First-principles data

We ran r2SCAN on intermetallic LaAgAu (Pmma) and found that its stiffness matrix element C11 is 117 GPa, its stiffness matrix element C12 is 48.5 GPa, its stiffness matrix element C13 is 92.6 GPa, its stiffness matrix element C22 is 69.3 GPa, its stiffness matrix element C23 is 44.4 GPa and its stiffness matrix element C33 is 116 GPa.

We ran r2SCAN+U on Sr₃CoFe₂O₉ (strontium cobalt iron oxide) (C2/m) and found that its stiffness matrix element C46 is 7.6 GPa.

We ran r2SCAN on RhPtGaAl (P4mm) and found that its CIELAB lightness L* is 73, its CIE 1976 a* coordinate is 7, its CIELAB yellow-blue coordinate b* is 7 and its CIELAB chroma C* is 10.

When C₂₂H₃₈F₆MnN₈O₄P (P-1) is calculated with r2SCAN+rVV10, the electron band mass is 41.00 m_0.

When orthorhombic PtSi (Pnma) is calculated with r2SCAN, the mean imaginary part of the interband dielectric function from 800 to 2500 nm is 13.

When GdIrGe (gadolinium iridium germanide) (Pnma) is calculated with r2SCAN, the log-log slope of magnetic moment versus volume is 0.01 and the bulk modulus (K) is 138 GPa.

We ran r2SCAN on TaZn2Al (P4/mmm) and found that its number of 5d electrons per tantalum atom in filled states is 4.9, its centroid of the occupied Ta 5d PDOS (EF = 0) is -2.48 eV, its number of 3d electrons per zinc atom in filled states is 9.9, its centroid of the occupied Zn 3d PDOS (EF = 0) is -7.81 eV, its number of 3p electrons per aluminum atom in filled states is 2.8 and its centroid of the occupied Al 3p PDOS (EF = 0) is -4.14 eV.

We ran r2SCAN on intermetallic RhCu₂ (P-3m1) and found that its bare intraband plasma frequency ħω_p is 6.32 eV, its lowest principal unscreened plasma frequency is 5.51 eV, its ħω of the lowest plasmon is 9.92 eV, its plasmonic figure of merit −ε′/ε″ at 633 nm is 0.76, its solar absorptance of an opaque sample is 27 % and its visible light transmission (VLT) through a 10 nm film is 22 %.